Calculated properties

Formula; Symmetry; System; Method; Remark; Result
La₃Pt₂Si₄; C2/m; neutral La_{Pt} defect, 27-atom supercell, referenced to the pure elements; r2SCAN; -; formation energy 3.96 eV
Ti2Sn; P63/mmc; Bi substituting for Ti (11-fold site), 1 in 24; PET-MAD-S 1.6 (machine-learned potential); -; substitutional energy 3.16 eV
Ge₂S₃Te; -; two-dimensional structure; PBEsol; doubtful; E_vac − E_F 5.23 eV
YB₂C; Pbam; (010) face, 13.6 Å thick film; optB86b-vdW; doubtful: it includes the strain energy of another functional's geometry; surface energy 2.98 J/m^2
SrCu₂GeSe₄; Ama2; Bi_{Ge} defect, 1 of 4 replaced; r2SCAN; -; "lattice constant a 10.88 Å; cell length b 10.78 Å; c 6.675 Å; ⟨d⟩ from the doped site to its 4 NNs 2.737 Å; ΔV/V (per-atom volumes) 2.352 %"
BaMgAu₂Ga; I4̄m2; (100) face, 8.9 Å thick film; r2SCAN; -; surface energy 0.79 J/m^2
Ni₂AgCuAl₆; P3m1; neutral Va_{Ni} defect (site 1 of 2), 40-atom supercell, referenced to the pure elements; HSE06; doubtful: it includes the strain energy of another functional's geometry; formation energy 2.12 eV
Ru₂PtAl₃; Cmmm; neutral Nᵢ defect, 24-atom supercell; r2SCAN+SOC; -; N(E) within ~0.4 eV of E_F 0.147 states/eV per atom